Crystal; Symmetry; System; Functional; Result
KBe4As3; P4/mmm, tetragonal; -; GGA-PBEsol; lowest optical phonon at the zone centre (negative if imaginary) 72.87 cm⁻¹
InSc2Hf; P4/mmm, tetragonal; -; HSE; lowest optical phonon at the zone centre (negative if imaginary) 97.91 cm⁻¹
LaNi2Ge2; I4/mmm, tetragonal; -; HSE; lowest optical phonon at the zone centre (negative if imaginary) 38.01 cm⁻¹
TlYTe2; R3m, rhombohedral; -; LDA; lowest optical phonon at the zone centre (negative if imaginary) 49.73 cm⁻¹
ScPtPdZn; I-4m2, tetragonal; -; GGA-PBEsol; lowest optical phonon at the zone centre (negative if imaginary) 107.2 cm⁻¹
CaNiCuSi2; I-4m2, tetragonal; -; GGA-PBEsol; "lowest optical phonon at the zone centre (negative if imaginary) 115.5 cm⁻¹; resistivity from phonons at 300 K (in the basal plane) 14.21 μΩ cm; resistivity from phonons at 300 K (along c) 10.60 μΩ cm; electron-phonon coupling constant λ 0.338; electrons' mean free path at 300 K 8.494 nm"
Li4AgAu3Se4; C2/m; on the lattice of Li4AgAu3S4; r²SCAN; lowest optical phonon at the zone centre (negative if imaginary) -28.20 cm⁻¹
NaGaAs; C2/m, monoclinic; +3.38% shear, axes [001] and [010]; r²SCAN; lowest optical phonon at the zone centre (negative if imaginary) 84.51 cm⁻¹
LiSc2TaO6; R3; +2.25% biaxial strain in the (0001) plane, other dimensions held; MACE-MPA-0 (machine-learned potential); lowest optical phonon at the zone centre (negative if imaginary) 127.9 cm⁻¹
HfPt2Ga; P6_3/mmc, hexagonal; at the lattice parameters of TiPt2Ga; PET-MAD-S 1.6 (machine-learned potential); lowest optical phonon at the zone centre (negative if imaginary) 64.19 cm⁻¹
V3Zn; P4/mmm, tetragonal; -; BEEF-vdW; lowest optical phonon at the zone centre (negative if imaginary) 170.4 cm⁻¹
MgLu3O; Pm-3m; +3% biaxial strain in the (111) plane, other dimensions held; r²SCAN; lowest optical phonon at the zone centre (negative if imaginary) 96.13 cm⁻¹